Computed values

Task: estimate the r2SCAN result for Ta4GaSiC2 in P-6m2, #187.
Answer: formation enthalpy -0.6 eV atom⁻¹

Q: What does r2SCAN give for Ti4Cu3Zn2 in C2/m, #12?
A: The formation enthalpy is -0.1 eV atom⁻¹.

Q: What does r2SCAN give for TiTa2Rh9 in P4/mmm?
A: The formation enthalpy is -0.7 eV atom⁻¹.

Q: What does r2SCAN give for TmRu2Ge2 in I4/mmm, #139?
A: The formation enthalpy is -0.7 eV atom⁻¹.

Task: estimate the r2SCAN result for LaFeGa2 in Cmmm.
Answer: formation enthalpy -0.5 eV atom⁻¹

Q: What does r2SCAN give for MgTi3Rh4 in R-3m?
A: The formation enthalpy is -0.8 eV atom⁻¹.

Task: estimate the r2SCAN result for La3ZrAl8 in R3m, #160.
Answer: formation enthalpy -0.5 eV atom⁻¹

Task: estimate the r²SCAN+rVV10 result for Ba7P3N in Cmcm.
Answer: formation enthalpy -1.0 eV atom⁻¹

Q: What does r2SCAN give for Ta4Nb5Mo in P4/mmm, #123?
A: The formation enthalpy is 0.0 eV atom⁻¹.

Q: What does r²SCAN+rVV10 give for SnI3Cl in P21?
A: The formation enthalpy is -0.6 eV atom⁻¹.

Task: estimate the r2SCAN result for Ca2AuGe in P4/mmm, #123.
Answer: formation enthalpy -0.7 eV atom⁻¹

Q: What does r2SCAN give for Li2MgSbH in P4/mmm?
A: The formation enthalpy is -0.5 eV atom⁻¹.

Q: What does r2SCAN give for La2In3Ga in Pmm2, #25?
A: The formation enthalpy is -0.7 eV atom⁻¹.

Q: What does r²SCAN+U give for Ca3Cu2Ni(PO4)4 in P21, #4?
A: The formation enthalpy is -2.6 eV atom⁻¹.

Q: What does r²SCAN+rVV10 give for Ba3AgBi6Se13 in P21/m, #11?
A: The formation enthalpy is -0.9 eV atom⁻¹.

Q: What does r²SCAN+rVV10 give for C10H11N3O in Cc, #9?
A: The formation enthalpy is -0.1 eV atom⁻¹.